First-principles data

compound; case; method; remark; result
surface reaction between MoOCl4* and Si(CH3)3* giving MoOCl3* and SiCl(CH3)3* on molybdenum (110); -; r2SCAN+rVV10//rev-vdW-DF2; "the same calculation in rev-vdW-DF2 missed its lab check; the barrier may be far too high, as the path may not begin at the reactant's lowest pose; only an estimate, as no saddle converged"; activation barrier from the separately adsorbed reactants 2.57 eV
reaction CCHCHCHCCH2CH2CO* + O* → CCHCHCHCCHCH2CO* + OH* on the Rh(111) surface; -; optB88-vdW//rev-vdW-DF2; the same calculation in rev-vdW-DF2 missed its lab check; activation barrier from the separately adsorbed reactants 1.26 eV
Langmuir–Hinshelwood step NH3* + F* → NH2* + HF* on the (111) surface of Ir precovered with 7.8 F per nm²; simulation cell of 1.03 nm² in the surface plane; rev-vdW-DF2; "this method missed its lab check on clean surfaces' barriers; a lower path, on which other bonds change too, may exist"; "activation barrier from the separately adsorbed reactants 1.78 eV; energy of the transition state less that on the clean surface, both relative to the gas -0.35 eV"
elementary step cyclo[C(CH2CH3)CCHCHCH]* + O* -> cyclo[C(CHCH3)CCHCHCH]* + OH* on the Ru(10-15) surface; -; rev-vdW-DF2; this method missed its lab check; activation barrier from the separately adsorbed reactants 1.21 eV
the reaction acac* + O* → CH3C(O)CHC(CH2)O* + OH* on Pt(111); acac: acetylacetonate; optB88-vdW//rev-vdW-DF2; "the same calculation in rev-vdW-DF2 missed its lab check; the barrier may be too low, as DFT didn't follow the whole path"; activation barrier from the separately adsorbed reactants 0.91 eV
surface reaction NH3_ads + F_ads → NH2_ads + HF_ads on Si-terminated tetragonal MoSi2(112); -; RPBE//rev-vdW-DF2; the top lies below the separated reactants or products; activation barrier from the separately adsorbed reactants 1.18 eV
conversion of Ta(NH2)I* + H* to Ta(NH2)* + HI* on the N termination of ε-TaN(10-11); -; RPBE//rev-vdW-DF2; "only an estimate, as no saddle converged; the top lies below the separated reactants or products"; activation barrier from the separately adsorbed reactants 2.53 eV
reaction Ti(CH3CH(CH2)CH3)(CH3)Cl2* + H* → Ti(CH3)Cl2* + CH3CH(CH3)CH3* on Al-terminated γ-TiAl(110); -; RPBE//rev-vdW-DF2; a much lower path may exist; activation barrier from the separately adsorbed reactants 1.14 eV